First-principles data

According to r2SCAN+rVV10, WSTe on GeSe has an E_b of 20.27 meV Å⁻², a vertical distance between the layers of 3.555 Å and an interface dipole Δ of -0.142 eV.
According to r2SCAN, ErPt2 on AlSb(110) has an interface energy of 0.21 J m⁻².
At the r2SCAN+rVV10 with HSE06 band edges level, Fm-3m Co2MnSi(111) on Cmcm AgCuS(100) (remark: this method failed a lab check: a barrier's change between two metals on one substrate) shows an electron injection barrier of 0.57 eV and a hole injection barrier of 0.56 eV.
At the r2SCAN+rVV10 with HSE06 band edges level, a Cmcm Nb2B3(010)/P-1 HfZrO4(001) [baddeleyite (001)] stack (remark: this method failed a lab check: a barrier's change between two metals on one substrate) shows an electron injection barrier of 1.52 eV and a hole injection barrier of 3.84 eV.
At the r2SCAN+rVV10 level, the Pt(001)–Ni2B(112) interface shows a work of separation of 4.38 J m⁻², a work of adhesion W_ad (at most 2γ_metal) of 4.38 J m⁻², an equilibrium contact angle of 41 deg and an interface distance d_int of 1.13 Å.
According to r2SCAN, AuCu3 on 4H-SiC(000-1) has an interface energy of 1.66 J m⁻².
According to r2SCAN+rVV10, P63/mmc CrSb(0001) on R-3m RbLuSe2(0001) (remark: this method failed a lab check: work of separation) has a work of separation of 0.43 J m⁻².
At the r2SCAN+rVV10 level, Fd-3m HfW2(110) on F-43m AlSb(110) (remark: this method failed a lab check: work of separation) shows a work of separation of 2.98 J m⁻².
At the r2SCAN+rVV10 level, Fd-3m LuRh2(100) on P2/c GdTaO4(001) shows a shortest interfacial contact distance of 2.09 Å and an interface dipole Δ of -0.60 eV.
According to r2SCAN+rVV10, Cmcm TaB(010) on C2/c Ta2O5(111) has a shortest interfacial contact distance of 1.91 Å and an interface dipole Δ of 0.25 eV.
According to HSE06 with spin–orbit coupling, the interface of In0.125Al0.3125Ga0.5625Sb with AlGaSb (Al content 31.25%), pseudomorphic on Al0.3125Ga0.6875Sb(001) has a CBO (Al0.3125Ga0.6875Sb − In0.125Al0.3125Ga0.5625Sb) of 0.009 eV, a VBO (In0.125Al0.3125Ga0.5625Sb − Al0.3125Ga0.6875Sb) of 0.051 eV, a calculated energy gap of In0.125Al0.3125Ga0.5625Sb of 0.903 eV and a calculated energy gap of Al0.3125Ga0.6875Sb of 0.963 eV.
At the r2SCAN+rVV10 level, I41/amd MoB(001) on I41/amd ZrSiO4(110) shows a shortest interfacial contact distance of 2.22 Å and an interface dipole Δ of 0.07 eV.
According to r2SCAN+rVV10, I4/mmm NbGa3(101) on R-3m Bi2Se3(0001) has a shortest interfacial contact distance of 2.35 Å and an interface dipole Δ of -0.59 eV.
According to r2SCAN, NiSi on 6H-SiC(000-1) has an interface energy of 1.90 J m⁻².
At the r2SCAN level, crystalline Ru3Mo on amorphous Al2O3 with 2 O/nm² between them (remark: a learned potential made the glass) shows a vacuum work function of the electrode cleaved from the insulator of 5.129 eV and a W_sep (unrelaxed) of 1.598 J m⁻².
At the r2SCAN+rVV10 with HSE06 band edges level, a P63/mmc Ti2AlN(0001)/P212121 KAs(010) stack (remark: this method failed a lab check: a barrier's change between two metals on one substrate) shows an electron injection barrier of 1.05 eV and a hole injection barrier of 0.29 eV.
Experiment gives Hf on GaAs a Schottky barrier for electrons of 0.72 eV (300 K) and a Schottky barrier for holes of 0.68 eV (300 K). According to r2SCAN with HSE06 band edges, the Hf/GaAs(110) metal-semiconductor junction (remark: this method failed a lab check: a barrier's change between two contacts on one III–V crystal; this method failed a lab check: a barrier's change between two nitrides or other such compounds on Si or Ge) has an electron injection barrier of 0.45 eV and a hole injection barrier of 0.77 eV.
At the r2SCAN+rVV10 with HSE06 band edges level, Fm-3m CaSe(100) covered by I41/amd ScPO4(110) shows a VBO (ScPO4 − CaSe) of -3.65 eV and a CBO (ScPO4 − CaSe) of 0.21 eV.
According to r2SCAN+rVV10, P21/c La2Si2O7(001) on C2/c CaGa4O7(100) has a work of separation of 2.17 J m⁻², a shortest interfacial contact distance of 1.85 Å and an interface dipole Δ of -0.02 eV.
At the r2SCAN with HSE06 band edges level, the Ti3SiC2/InAs(100) metal-semiconductor junction (remark: this method failed a lab check: a barrier's change between two contacts on one III–V crystal; this method failed a lab check: a barrier's change between two nitrides or other such compounds on Si or Ge) shows an electron injection barrier of -0.52 eV and a hole injection barrier of 0.77 eV.
At the r2SCAN with HSE06 band edges level, the Ti5Si3/Si(110) metal-semiconductor junction, with Y segregation (remark: this method failed its lab check) shows an electron injection barrier of 0.22 eV and a hole injection barrier of 0.90 eV.
At the r2SCAN with HSE06 band edges level, crystalline Hf3Tl on amorphous Al2O3 (remark: a learned potential made the glass; doubtful) shows a hole injection barrier of 4.641 eV.
At the r2SCAN+rVV10 level, I4/mmm Ba4Sb2O(001) on F-43m InP(100) shows a work of separation of 0.89 J m⁻², a shortest interfacial contact distance of 2.80 Å and an interface dipole Δ of -0.96 eV.
At the r2SCAN+rVV10 with HSE06 band edges level, R-3c AlF3(10-14) covered by Ia-3 AgSbF6(110) shows a VBO (AgSbF6 − AlF3) of 3.41 eV and a CBO (AgSbF6 − AlF3) of -4.00 eV.
At the r2SCAN+rVV10 level, P63/mmc YSF(10-10) on Pm-3m KMgF3(110) shows a work of separation of 0.71 J m⁻², a shortest interfacial contact distance of 1.87 Å and an interface dipole Δ of 1.37 eV.
According to r2SCAN+rVV10, Fm-3m VN(100) on P6/mmm LaGa2(10-12) has a work of separation of 1.46 J m⁻², a shortest interfacial contact distance of 2.35 Å and a CPD of 1.13 eV.
At the r2SCAN+rVV10 level, Cmcm Zr3AlN(021) on Pnma Zr3N4(100) (remark: this method failed a lab check: work of separation) shows a work of separation of 3.60 J m⁻².
According to r2SCAN, the NiAs2/3C-SiC(100) metal-semiconductor junction has an interface energy of 1.57 J m⁻².
At the r2SCAN with HSE06's opening level, amorphous SiO2/largely crystalline HfO2 with an oxide layer of 50% Ag and 50% Ba (remark: a learned potential made the glass) shows a calculated slab band gap of 3.568 eV.
At the HSE06 level, the C-on-As substitutional defect at the interface of AlAs on (001)-oriented GaAs (1.56×10¹⁴/cm²) shows an energy at the As site in bulk GaAs relative to the main interface site of 0.46 eV, an E_rel (As site, AlAs atomic layer 2, main interface site = 0) of 0.00 eV and an energy at the As site in bulk AlAs relative to the main interface site of 0.14 eV.
At the HSE06 level, F-43m AlAs(110) on I-42d ZnSnP2(110) (remark: not checked against measurements) shows a VBO (AlAs − ZnSnP2) of -0.16 eV and a CBO (AlAs − ZnSnP2) of 0.10 eV.
According to r2SCAN+rVV10, Pmmn TaNi3(001) on R-3c RhF3(0001) (remark: this method failed a lab check: work of separation) has a work of separation of 2.99 J m⁻².